{"formula": "gas-phase dissociative electron attachment e⁻ + SiMe(OEt)3 → Si(OEt)3⁻ + CH3", "xc": "PBE0-D3(BJ)//ωB97X-D3(BJ)", "remark": "not checked against measurements", "0 K thermochemical threshold energy [eV]": 2.65}